{"formula": "4H-SiC", "sg": "P63mc", "case": "interstitial Fe", "xc": "DD-RSH-CAM", "remark": "a lower state may be missing; less sure for a partly filled d or f shell; a charge may not be stable; this method missed its lab check", "transition level above valence band (+3/+2) [eV]": 0.12, "transition level below conduction band (+3/+2) [eV]": 3.22}